formula, space group, system, theory, remark, result
"gallium zinc oxide (amorphous, 1 Ga per 1 Zn)", -, "O atom (bonded to 2 Ga and 1 Zn; 3.37 Å from the defect) at an O vacancy holding one H (charge +1; as H on metal; the missing O was bonded to 1 Ga and 3 Zn; nearest metals Zn at 1.9 Å, Zn at 1.9 Å, Ga at 2.0 Å, Zn at 2.4 Å and Zn at 3.7 Å)", HSE06 on r2SCAN geometries, such values missed their lab check; a learned potential made the glass, ¹⁷O C_Q 5.05 MHz
α-Al₂O₃, R3̄c, "point defect Sn_Al, net magnetization 0 μB (q = +1), 1 μB (q = 0)", DD-r2SCAN, one charge is never the lowest (negative U), (+/0) level relative to the valence band maximum 7.19 eV; (+/0) level's depth below the conduction band minimum 2.96 eV
amorphous InGaZnO_x (In/Ga/Zn molar ratio 3/2/1), -, "In atom (bonded to 5 O; 3.61 Å from the defect) at an O vacancy holding one H (charge -1; as H on metal; the missing O was bonded to 1 In and 2 Ga; nearest metals Ga at 1.8 Å, In at 2.4 Å, Ga at 2.8 Å, In at 3.4 Å and Ga at 3.5 Å)", HSE06 on r2SCAN geometries, "such values missed their lab check, which had only other elements; a learned potential made the glass; it may ionize in a larger cell; metals trap two of the electrons, and in HSE06 such forms are almost never as stable as charge +1", ¹¹⁵In nuclear quadrupole coupling constant (C_Q) 198 MHz
lone Al ad-atom on Pt(100), -, -, transition-state theory on RPBE with r2SCAN+rVV10's prefactor, "the same calculation in r2SCAN+rVV10 missed its lab check on barriers; the prefactor is assumed, and may be tenfold off", exchange rate per path with a surface atom at 25 °C 4.9e+06 s⁻¹; exchange rate per path with a surface atom at 100 °C 8.7e+07 s⁻¹; exchange rate per path with a surface atom at 250 °C 2.3e+09 s⁻¹; exchange rate per path with a surface atom at 400 °C 1.5e+10 s⁻¹
Al₃Sc, Pm3̄m, "randomly distributed substitutional Ga on Al sites, Al-site fraction 8%, overall site fraction 5.8/100", LDA on PBEsol geometries, -, density of states at the Fermi level 0.33 states/(eV atom)
"gallium zinc oxide (amorphous, 1 Ga per 2 Zn)", -, "O atom (of a hydroxyl; neighbours Ga at 1.88 Å (which has 4 O), Zn at 1.99 Å (4 O); H at 0.989 Å; 0.99 Å from the defect) at interstitial H (charge +1; as a hydroxyl; nearest metals Ga at 2.4 Å, Zn at 2.4 Å, Zn at 2.4 Å, Zn at 2.7 Å and Zn at 2.9 Å), 1 eV line broadening, absolute energy scale set by the measured peak of ZnO", LAK with a full core hole on r2SCAN geometries, such values missed their lab check; a learned potential made the glass; includes a lasting rearrangement of the glass, leading-edge position of the O K-edge XAS at σ_abs = 0.25 Mb 533.95 eV; spectral centroid E_c of the oxygen K-edge absorption in the range 528 to 548 eV 539.71 eV; X-ray energy at which the O K-edge absorption has its only peak 538.6 eV
"free-standing GeO₂(001) thin film (rutile, P42/mnm, 10 cation layers)", -, "2 by 2 cell, each surface having taken up 4 HF for every 78 Å²", one-shot HSE06 on r2SCAN+rVV10 orbitals and geometries, not checked against measurements; sensitive to the arrangement of H, "ionisation energy change ΔIE from the bare film (bulk band-edge reference, two-face average) 0.58 eV"
CH₂CHCCCHCHC on Ir(100), -, -, optB88-vdW//rev-vdW-DF2, the same calculation in rev-vdW-DF2 missed its lab check, energy of formation from CH₄(g) and H₂(g) 5.65 eV
"indium zinc oxide (amorphous, 1 In per 1 Zn)", -, O atom (of those within 4 Å) whose 1s level changes most at an O vacancy holding two H (charge 0), HSE06 ΔSCF on r2SCAN geometries, not checked against measurements; a learned potential made the glass; some sites aren't minima in HSE06; some sites include a lasting rearrangement of the glass, "O 1s ⟨ΔE_b⟩ over 7 sites (zero at the mean O binding energy of the film without defects) 0.01 eV; O 1s chemical shift with respect to the average O 1s binding energy in the defect-free film, lowest of 7 sites -0.18 eV; O 1s core-level shift (CLS) from the mean O 1s BE of the defect-free film, maximum across 7 sites 0.44 eV; dispersion (1 s.d.) of oxygen 1s core-level shifts among 7 sites 0.21 eV"
product-side complex on the gas-phase silylation pathway from Al(CH₃)₃ + Si₂Cl₆ to Al(SiCl₃)(CH₃)₂ + SiCl₃CH₃, -, singlet spin state, r2SCAN-D4//ωB97X-D3(BJ), not checked against measurements, 298 K enthalpy referenced to the isolated reactants -72.9 kJ/mol
SiH₄* → SiH₃* + H* on Cl-precovered Ni/Si-terminated NiSi(111) (6.9 Cl/nm²), -, surface cell area 1.16 nm², r2SCAN+rVV10//rev-vdW-DF2, the same calculation in rev-vdW-DF2 missed its lab check on clean surfaces' barriers; it binds differently on the clean surface; the clean surface's value is doubtful, "transition-state energy relative to that on the clean surface, both referenced to the gas phase 0.15 eV"
HfZrO4, Pc, "Sr on Hf's site next to Ta on Hf's site, polar orthorhombic phase, Hf and Zr in alternate (001) planes, charge -2, spin 1/2, about C1 symmetry, nucleus: Ta with 7 O at 2.02 to 2.33 Å, part of the defect and with the most spin", HSE06, "transition-metal guests' couplings missed their lab check; the orbital term is left out, and may be large; the isotropic part lacks core polarization; in a test radical the isotropic part was over 25% off the all-electron value", A_dip(¹⁸¹Ta) (A∥ = A_iso + 2A_dip) -75.3 MHz
gaseous GeH3(hmds), -, name: (bis(trimethylsilyl)amino)germane, binary-encounter-Bethe (BEB) theory on G0W0 levels//ωB97X-D3(BJ), this method missed its lab check, maximum total electron-impact ionization cross section 33.1 Å²
alpha-BeO, -, "V_O–V_O center, charge -2, atom: Be with 2 O at 1.76 Å and 4 Be at 2.10 to 2.26 Å, 1.2 Å from the defect", r2SCAN, leaves out electrons in basins with no nucleus, Be Bader charge q (ground state) 1.39 e; Δq_Bader(Be) relative to the pristine bulk -0.33 e
reaction Mo((CH3)3CN)2(N(CH3)2)2* → Mo((CH3)3CN)2(CH3NCH2)(N(CH3)2)* + H* on Si-terminated tetragonal MoSi2(112) precovered with 4.8 H per nm², -, surface cell area 1.65 nm², RPBE//rev-vdW-DF2, "the barrier may be far too high, as the path may not begin at the reactant's lowest pose; the surface itself rearranges; the layer rearranges into a higher form than its reference, and a lower one may exist; the reactant is unbound in this method, so this means little", reaction barrier measured from the adsorbed reactant 1.88 eV
silicon in-diffusion at Pd(111), -, "1.7 Si atoms/nm² coverage, out of the favoured surface site into the favoured site 2.15 to 4.3 Å below the surface", r2SCAN+rVV10 on rescaled rev-vdW-DF2 geometries, "not checked against measurements; the saddle leads to a state with a displaced host atom; not the effective barrier, as the route passes a lower minimum that would trap the atom", "transition-state energy relative to the initial state, excluding zero-point energy 0.95 eV"
ferroelectric orthorhombic HfO₂, -, "Ta_Hf–Al_Hf center, charge +1, spin 1/2, about C1 symmetry, nucleus: Al with 6 O at 1.91 to 1.99 Å, part of the defect, 1.95 Å from the atom with the most spin", DD-PBE0 on HSE06 geometries, the electron may be partly the host's own; the isotropic part lacks core polarization, ²⁷Al Fermi contact coupling A_iso -26.0 MHz; ²⁷Al anisotropic hyperfine constant b (A∥ = a + 2b) 0.88 MHz
alpha-quartz SiO₂, -, "Kᵢ–Al_Si center, charge +1, spin 1/2, about C1 symmetry, nucleus: Si with 4 O at 1.59 to 1.67 Å, 1.67 Å from the atom with the most spin", HSE06, "HSE06, which gave the structure, may spread the hole too far; the isotropic part lacks core polarization", eigenvalue of A(²⁹Si) closest to zero 19.6 MHz; intermediate-magnitude principal value of the ²⁹Si hyperfine tensor 22.0 MHz; largest-magnitude principal component of A(²⁹Si) 22.2 MHz
migration of the N atom from a deeper site toward the Si-terminated (101̄2) surface of NbSi₂, -, "θ_N = 1.0 nm⁻², IS: lowest subsurface minimum at depth ≤ 2.15 Å, FS: lowest on-surface minimum", rev-vdW-DF2, not checked against measurements, "E_a (overall, without ZPE) 0.55 eV; ΔZPE‡ -0.03 eV; pre-exponential factor k_0 of the rate coefficient at 300 °C 8.6e+12 s⁻¹"
aqueous-phase Si-N cleavage by HF + AcOH in Si(NH₂)₂(OH)-NHSiH₃ (SiN cluster model), -, "3 more waters included explicitly, 1 mol dm⁻³ etchant with its components already associated, proceeds associatively", ωB97M-V/C-PCM//B3LYP-D4, "this method missed its lab check; probably overstates the barrier, as another protonated group would leave first; ωB97M-V's Si-N barriers are far below those from measured etch rates", Gibbs free energy of activation ΔG‡ at 25 °C for the greatest climb from the reactants or any previously reached minimum 35.3 kJ/mol; per-bond log10 TST rate (rate in s⁻¹) for 1 M preassociated etchant at T = 25 °C 6.6
clean rutile SnO₂ (110) surface, -, "ordered monolayer of the phosphonic acid C12H24F3O3P (R-PO(OH)2 → RPO3H* + H*, R = 12,12,12-trifluorododecyl, H* on a surface anion), packing density 2.33 molecules/nm², 1 per supercell", r2SCAN+rVV10 on rev-vdW-DF2 geometries, "this kind of calculation missed its lab check; sensitive to the slab's thickness; such changes were mostly too negative; protons moved, so the layer isn't quite the equation's product", coating-induced work function change Δφ from the vacuum level shift under flat-band conditions -0.92 eV
TaN, P6̄2m, point defect Ru_N, r2SCAN, not checked against measurements; may not be converged with the cell's size, E_sol(Ru) vs. bulk Ru and N₂ 7.93 eV
monoclinic ZrO2, P21/c, "Ir on Zr's site, net spin 0 μB at charge -1 and 1 μB at charge -2", DD-r2SCAN, one charge is never the lowest (negative U), (-/2-) level relative to the valence band maximum 4.81 eV; (-/2-) level's depth below the conduction band minimum 1.20 eV
β-Ga₂O₃, -, "V_O–C_O center, O sites with 3 Ga ligands, mean bond length 1.91 Å, and 4 Ga ligands, mean bond length 2.01 Å, net spin moment 0 μB when the charge is +2 and 1 μB when it is +1, metastable geometry at charge +2", HSE06 + one-dimensional multiphonon theory, "one charge is never the lowest (negative U); other routes probably dominate; depends on where the coupling is taken; such values missed their lab check badly, and real capture can be far faster", "σ_n (direct multiphonon, 300 K, q = +2) 5.6e-22 cm²; σ_n (direct multiphonon, 150 K, q = +2) 1.8e-22 cm²; σ_n (direct multiphonon, 450 K, q = +2) 2.6e-21 cm²; electron capture coefficient C_n at 300 K by direct multiphonon capture, initial charge state +2 1.3e-14 cm³/s; E_a of the electron capture cross section around 300 K, defect initially in charge state +2 0.08 eV"
"gallium zinc oxide (amorphous, 5 Ga per 1 Zn)", -, "Ga atom (bonded to 4 O; 2.73 Å from the defect) at an O vacancy with one H 3.9 Å away (charge +1; as H on metal; the missing O was bonded to 3 Ga; the metals nearest to the vacant site are Ga at 1.8 Å, Ga at 2.1 Å, Ga at 2.4 Å, Ga at 2.9 Å and Ga at 3.2 Å)", HSE06 on r2SCAN geometries, "such values missed their lab check; a learned potential made the glass; the sign means little, as η is near 1", ⁷¹Ga quadrupole coupling constant (C_Q) -13.8 MHz
gaseous GeH2(iPr), -, name: dihydrido(isopropyl)germanium, binary-encounter-Bethe (BEB) theory on Hartree-Fock orbitals with an ωB97M-V threshold, this method missed its lab check, maximum total electron-impact ionization cross section 12.5 Å²
amorphous InGaZnO_x (In/Ga/Zn molar ratio 1/3/2), -, "O atom (bonded to 1 In and 2 Ga; 3.41 Å from the defect) at interstitial H (charge -1; as a hydroxyl; nearest metals Ga at 2.4 Å, Ga at 2.7 Å, Ga at 2.7 Å, In at 2.7 Å and In at 2.8 Å)", r2SCAN, "such values missed their lab check; a learned potential made the glass; metals trap two of the electrons, and in HSE06 such forms are almost never as stable as charge +1", ¹⁷O C_Q 4.55 MHz; quadrupolar asymmetry parameter η_Q 0.84
β-Si3N4, P63/m, "interstitial Ag, charge 0, spin 1/2, about C3h symmetry, nucleus: Ag with 9 N at 2.53 to 2.86 Å and 3 Si at 2.71 Å, part of the defect and with the most spin", DD-PBE0 on HSE06 geometries, "transition-metal guests' couplings missed their lab check; the orbital term is left out, and may be large", axial component b of the ¹⁰⁷Ag hyperfine tensor (A_∥ = A_iso + 2b) -1.61 MHz
amorphous InGaZnO_x (In/Ga/Zn molar ratio 5/1/3), -, "Ga atom (neighbours O at 1.80, 1.85, 1.87 and 1.89 Å; nearest metal Ga at 3.25 Å; 2.45 Å from the defect) at interstitial H (charge +1; as a hydroxyl; nearest metals In at 2.5 Å, Ga at 2.5 Å, Zn at 2.9 Å, In at 2.9 Å and In at 3.1 Å)", r2SCAN, "not checked against measurements; a learned potential made the glass; includes a lasting rearrangement of the glass; without the cell's charged background, about 0.2 eV higher per unit of positive charge; with the core hole its sign may differ", "Ga 1s binding energy shift in the initial-state approximation, relative to the Ga mean in the pristine film 0.28 eV; initial-state Ga 1s core-level binding energy shift relative to the same atom in the defect-free structure 0.17 eV"
reaction Ru(cymene)(chd)* → Ru(cymene)* + chd* on Ru(0001) precovered with 5.7 NH per nm², -, "1.59 nm² cell, chd: 1,3-cyclohexadiene, cymene: p-cymene", rev-vdW-DF2, "this method missed its lab check on clean surfaces' barriers; the barrier may be too high, as the path starts above the reactants' lowest state", reaction barrier measured from the adsorbed reactant 2.42 eV; E_TS − E(gas-phase reactant) 1.31 eV
TaB2, P6/mmm, Be migration by the interstitial mechanism, r2SCAN, not checked against measurements; the ideal crystal is unstable in this method, "activation energy for migration in three dimensions 2.24 eV; dissolution energy of Be at the rate-limiting saddle point (reference: bulk beryllium) 7.02 eV; true interstitial energy above the ground-state configuration on a host lattice site 1.65 eV; migration barrier for purely interstitial diffusion, without occupying a host lattice site 0.59 eV"
"AlMe2(OiPr) adsorbed on fluorinated rutile TiO2(110), with 5.2 terminal F and 5.2 bridging F per nm²", -, "coverage 0.87 per nm², reacted: split into AlC3H7O (on F and O) and C2H6 (unbound), 2 Al-C bonds opened and 1 C-C bond formed", HSE06-D3//r2SCAN+rVV10, "not checked against measurements; electrons probably enter the slab's conduction band, so it's sensitive to the cell and method; depends on the slab's thickness; counts from the monomer, though the vapour can be largely dimers; the surface is metastable, as it has a lower form; other products may be lower", "reactive chemisorption energy, gas-phase reference (negative = exothermic) -4.28 eV"